First-principles data

HSE gives mercury on the silicon site (Hg_Si) in β-N4Si3 (charge -3, spin 1/2, about Cs symmetry, nucleus: N with 2 Si at 1.65 Å and 1 Hg at 2.21 Å, 2.21 Å from the atom with the most spin) (remark: this charge is never the stable one) a principal component of A(¹⁴N) with the smallest absolute value of 12.3 MHz, a ¹⁴N A-tensor eigenvalue of intermediate magnitude of 12.5 MHz, a principal ¹⁴N hyperfine coupling constant of largest magnitude of 35.7 MHz and a part of the ¹⁴N hyperfine constant a_iso due to core-electron spin polarization of -7.70 MHz.

HSE gives Be on B's site next to Si on B's site in h-BN (P63/mmc) (at the measured lattice, charge +1, spin 1/2, about C1 symmetry, nucleus: N with 3 B at 1.44 to 1.48 Å, 2.51 Å from the atom with the most spin) a principal component of A(¹⁴N) with the smallest absolute value of -0.60 MHz, a ¹⁴N A-tensor eigenvalue of intermediate magnitude of -1.07 MHz, a principal ¹⁴N hyperfine coupling constant of largest magnitude of 8.39 MHz and a part of the ¹⁴N hyperfine constant a_iso due to core-electron spin polarization of -3.17 MHz.

HSE gives ruthenium on the aluminum site (Ru_Al) in AlN (charge 0, spin 1/2, about C1 symmetry, nucleus: N with 3 Al at 1.84 to 1.88 Å and 1 Ru at 2.02 Å, 2.02 Å from the atom with the most spin, the lower in isotropic coupling's size of 2 such) a principal component of A(¹⁴N) with the smallest absolute value of 0.11 MHz, a ¹⁴N A-tensor eigenvalue of intermediate magnitude of 3.50 MHz, a principal ¹⁴N hyperfine coupling constant of largest magnitude of 14.4 MHz and a part of the ¹⁴N hyperfine constant a_iso due to core-electron spin polarization of -2.54 MHz.